Calculated properties

r2SCAN run on tetragonal PtFeW2 [#123] finished: unscreened free-carrier plasma energy ħω_p = 5.16 eV, smallest eigenvalue of the unscreened plasma frequency tensor = 3.99 eV, lowest plasmon energy = 15.34 eV, Q_LSP (−ε′/ε″) at 633 nm = 0.10, solar absorptance of an opaque sample = 35 %, visible light transmittance of a 10 nm film = 15 %
r2SCAN run on Mg2Au6ZnAl [P-1] finished: unscreened free-carrier plasma energy ħω_p = 6.57 eV, smallest eigenvalue of the unscreened plasma frequency tensor = 5.83 eV, Q_LSP (−ε′/ε″) at 633 nm = 1.0, solar absorptance of an opaque sample = 25 %, visible light transmittance of a 10 nm film = 26 %, width of the hyperbolic frequency range = 0.00 eV
r2SCAN run on orthorhombic Ga2Ti5Si2 [#64] finished: unscreened free-carrier plasma energy ħω_p = 2.39 eV, smallest eigenvalue of the unscreened plasma frequency tensor = 1.45 eV, lowest plasmon energy = 17.43 eV, solar absorptance of an opaque sample = 46 %, visible light transmittance of a 10 nm film = 23 %, width of the hyperbolic frequency range = 0.00 eV
r2SCAN run on tetragonal AlIr2NbLa [#119] finished: unscreened free-carrier plasma energy ħω_p = 3.38 eV, smallest eigenvalue of the unscreened plasma frequency tensor = 2.89 eV, lowest plasmon energy = 14.88 eV, solar absorptance of an opaque sample = 45 %, visible light transmittance of a 10 nm film = 26 %, width of the hyperbolic frequency range = 0.00 eV
r2SCAN+rVV10 run on Y6BiP2Te3 [C2/m] finished: unscreened free-carrier plasma energy ħω_p = 2.50 eV, smallest eigenvalue of the unscreened plasma frequency tensor = 2.01 eV, lowest plasmon energy = 15.94 eV, solar absorptance of an opaque sample = 62 %, visible light transmittance of a 10 nm film = 52 %, width of the hyperbolic frequency range = 0.14 eV
r2SCAN run on Cr4RuIr [F-43m] finished: unscreened free-carrier plasma energy ħω_p = 4.63 eV, lowest plasmon energy = 10.40 eV, Q_LSP (−ε′/ε″) at 633 nm = 0.06, solar absorptance of an opaque sample = 32 %, visible light transmittance of a 10 nm film = 9 %, mean ε2 over 800–2500 nm (interband only, no Drude term) = 69
r2SCAN run on cubic AuPdNi4 [#216] finished: unscreened free-carrier plasma energy ħω_p = 5.01 eV, lowest plasmon energy = 7.81 eV, Q_LSP (−ε′/ε″) at 633 nm = 0.34, solar absorptance of an opaque sample = 32 %, visible light transmittance of a 10 nm film = 21 %, mean ε2 over 800–2500 nm (interband only, no Drude term) = 42
r2SCAN run on hexagonal ZnAg2 [#189] finished: unscreened free-carrier plasma energy ħω_p = 7.40 eV, smallest eigenvalue of the unscreened plasma frequency tensor = 7.29 eV, lowest plasmon energy = 7.29 eV, Q_LSP (−ε′/ε″) at 633 nm = 0.88, solar absorptance of an opaque sample = 20 %, visible light transmittance of a 10 nm film = 23 %
r2SCAN run on tetragonal SnIn6Mg [#123] finished: unscreened free-carrier plasma energy ħω_p = 8.51 eV, smallest eigenvalue of the unscreened plasma frequency tensor = 8.45 eV, lowest plasmon energy = 11.44 eV, Q_LSP (−ε′/ε″) at 633 nm = 2.4, solar absorptance of an opaque sample = 10 %, visible light transmittance of a 10 nm film = 13 %
r2SCAN run on monoclinic Ir2Ca2Ge2C [#12] finished: unscreened free-carrier plasma energy ħω_p = 3.46 eV, smallest eigenvalue of the unscreened plasma frequency tensor = 2.04 eV, lowest plasmon energy = 13.92 eV, solar absorptance of an opaque sample = 52 %, visible light transmittance of a 10 nm film = 36 %, width of the hyperbolic frequency range = 0.00 eV
r2SCAN run on monoclinic RuMo [#12] finished: unscreened free-carrier plasma energy ħω_p = 5.70 eV, smallest eigenvalue of the unscreened plasma frequency tensor = 5.03 eV, lowest plasmon energy = 11.07 eV, Q_LSP (−ε′/ε″) at 633 nm = 0.09, solar absorptance of an opaque sample = 30 %, visible light transmittance of a 10 nm film = 10 %
r2SCAN run on Ca2Pd5Cu2Ge [P4/mbm] finished: unscreened free-carrier plasma energy ħω_p = 3.53 eV, smallest eigenvalue of the unscreened plasma frequency tensor = 2.93 eV, lowest plasmon energy = 10.40 eV, Q_LSP (−ε′/ε″) at 633 nm = 0.11, solar absorptance of an opaque sample = 43 %, visible light transmittance of a 10 nm film = 26 %
r2SCAN run on tetragonal CuPd3Ni2 [#123] finished: unscreened free-carrier plasma energy ħω_p = 6.09 eV, smallest eigenvalue of the unscreened plasma frequency tensor = 5.77 eV, Q_LSP (−ε′/ε″) at 633 nm = 0.75, solar absorptance of an opaque sample = 28 %, visible light transmittance of a 10 nm film = 24 %, width of the hyperbolic frequency range = 0.00 eV
r2SCAN+rVV10 run on orthorhombic PtTe5 [#65] finished: unscreened free-carrier plasma energy ħω_p = 5.96 eV, smallest eigenvalue of the unscreened plasma frequency tensor = 0.90 eV, lowest plasmon energy = 6.15 eV, Q_LSP (−ε′/ε″) at 633 nm = 0.34, solar absorptance of an opaque sample = 28 %, visible light transmittance of a 10 nm film = 18 %
r2SCAN run on Sc4PtZn3 [Pmmm] finished: unscreened free-carrier plasma energy ħω_p = 3.82 eV, smallest eigenvalue of the unscreened plasma frequency tensor = 3.00 eV, lowest plasmon energy = 13.27 eV, Q_LSP (−ε′/ε″) at 633 nm = 0.09, solar absorptance of an opaque sample = 45 %, visible light transmittance of a 10 nm film = 33 %
r2SCAN run on Nb5Cr4Fe [P4/mmm] finished: unscreened free-carrier plasma energy ħω_p = 5.13 eV, smallest eigenvalue of the unscreened plasma frequency tensor = 4.18 eV, lowest plasmon energy = 11.14 eV, solar absorptance of an opaque sample = 38 %, visible light transmittance of a 10 nm film = 12 %, width of the hyperbolic frequency range = 0.00 eV
r2SCAN+rVV10 run on GeTeSe [Immm] finished: unscreened free-carrier plasma energy ħω_p = 2.30 eV, smallest eigenvalue of the unscreened plasma frequency tensor = 1.59 eV, lowest plasmon energy = 1.24 eV, above-plasmon transparency window width = 1.04 eV, solar absorptance of an opaque sample = 68 %, visible light transmittance of a 10 nm film = 46 %
r2SCAN run on TiPd6Hg [P4/mmm] finished: unscreened free-carrier plasma energy ħω_p = 4.28 eV, smallest eigenvalue of the unscreened plasma frequency tensor = 3.14 eV, solar absorptance of an opaque sample = 37 %, visible light transmittance of a 10 nm film = 11 %, width of the hyperbolic frequency range = 0.00 eV, mean ε2 over 800–2500 nm (interband only, no Drude term) = 31
r2SCAN run on CaCoGe2 [Cmcm] finished: unscreened free-carrier plasma energy ħω_p = 4.43 eV, smallest eigenvalue of the unscreened plasma frequency tensor = 3.43 eV, lowest plasmon energy = 15.62 eV, Q_LSP (−ε′/ε″) at 633 nm = 0.29, solar absorptance of an opaque sample = 45 %, visible light transmittance of a 10 nm film = 45 %
r2SCAN run on NdNiGe3 [Cmmm] finished: unscreened free-carrier plasma energy ħω_p = 3.95 eV, smallest eigenvalue of the unscreened plasma frequency tensor = 2.45 eV, lowest plasmon energy = 15.86 eV, solar absorptance of an opaque sample = 45 %, visible light transmittance of a 10 nm film = 23 %, width of the hyperbolic frequency range = 0.00 eV
r2SCAN run on Ba2RhAu [P21/m] finished: unscreened free-carrier plasma energy ħω_p = 1.61 eV, smallest eigenvalue of the unscreened plasma frequency tensor = 1.23 eV, lowest plasmon energy = 7.95 eV, solar absorptance of an opaque sample = 49 %, visible light transmittance of a 10 nm film = 27 %, width of the hyperbolic frequency range = 0.00 eV
r2SCAN run on tetragonal MnMgY2C [#123] finished: unscreened free-carrier plasma energy ħω_p = 2.15 eV, smallest eigenvalue of the unscreened plasma frequency tensor = 1.95 eV, lowest plasmon energy = 13.64 eV, solar absorptance of an opaque sample = 50 %, visible light transmittance of a 10 nm film = 35 %, width of the hyperbolic frequency range = 0.00 eV
r2SCAN run on Au2Zn2Sn [P4/mbm] finished: unscreened free-carrier plasma energy ħω_p = 7.30 eV, smallest eigenvalue of the unscreened plasma frequency tensor = 7.17 eV, lowest plasmon energy = 12.26 eV, Q_LSP (−ε′/ε″) at 633 nm = 1.6, solar absorptance of an opaque sample = 18 %, visible light transmittance of a 10 nm film = 17 %
r2SCAN run on orthorhombic Au5Pt3 [#65] finished: unscreened free-carrier plasma energy ħω_p = 6.47 eV, smallest eigenvalue of the unscreened plasma frequency tensor = 6.19 eV, Q_LSP (−ε′/ε″) at 633 nm = 0.50, solar absorptance of an opaque sample = 32 %, visible light transmittance of a 10 nm film = 27 %, width of the hyperbolic frequency range = 0.00 eV